First-principles data

r²SCAN gives tetragonal Sr2Ag2TeSF2 (space group P4mm, no. 99) a valence-band separation E_v1 − E_v2 of 0.00 eV.